1. YInO₃ (Pnma), +1.5% [001]/[010] shear strain: r2SCAN wavenumber of the lowest-lying optical phonon at the Brillouin zone centre (negative if imaginary) 48.22 cm⁻¹, relative permittivity εr (electronic contribution, averaged over directions) 4.222, isotropically averaged refractive index n(λ → ∞) 2.055